* ZrVCN (I4_1md, No. 109): PBEsol lowest zone-centre optic mode frequency (negative when imaginary) 124.2 cm-1
* NiRu (R-3m, No. 166): PBEsol+DMFT largest long-lived d-shell local moment in the paramagnetic state 0.177 μB, maximum instantaneous local moment of a d shell 1.586 μB, quasiparticle mass enhancement 1/Z 1.431
* Cu2HgSnSTe3 (Cm), at 4.5 GPa: PBEsol lowest zone-centre optic mode frequency (negative when imaginary) 27.28 cm-1
* Sn2CdPbTe2Se2 (Pmmm, No. 47): r2SCAN (remark: doubtful: the cell and its end members may not have kept one structure) E_mix (ref. PbCdSn2Se4 and PbCdSn2Te4, both Pmmm) 40.23 meV per atom
* InSc2O (R-3m, No. 166): PBEsol bulk modulus B0 109 GPa
* Al2GaB2Sb5 (R3m, No. 160): PET-MAD-S 1.6 (machine-learned potential) lowest zone-centre optic mode frequency (negative when imaginary) 39.88 cm-1, orientation-averaged phonon thermal conductivity at 300 K 20.79 W m⁻¹ K⁻¹, κ_lat ⊥ c at 300 K 24.07 W m⁻¹ K⁻¹, average κL at 300 K (isotopically pure) 21.56 W m⁻¹ K⁻¹
* Ga3ZnY (I4mm, No. 107): rVV10 cell volume per atom 19.4 Å³/atom
* CsHO (Cmc2_1, No. 36), biaxially strained by +1.5% in the (001) plane: HSE06 calculated energy gap 5.17 eV
* Ni2Mo (Fd-3m, No. 227): MS2 cell volume per atom 11.8 Å³/atom
* SrZnC2O6 (R-3): MACE-MPA-0 (machine-learned potential) elastic modulus C44 26.14 GPa, ν (Hill average) 0.345, longitudinal sound velocity vl (polycrystalline) 5.681 km s⁻¹, vt (polycrystal) 2.761 km s⁻¹, Debye characteristic temperature from elastic data 402.3 K
* SnMgCa2N (P4/mmm, No. 123): TM (remark: doubtful) N(E) within ~0.2 eV of EF 0.421 states/eV per atom
* InZn2Pt (I-4m2, No. 119), cell parameters taken from PtAu2In: AM05 N(E) within ~0.2 eV of EF 0.302 states/eV per atom, average electron speed at the Fermi level 8.176 10⁵ m/s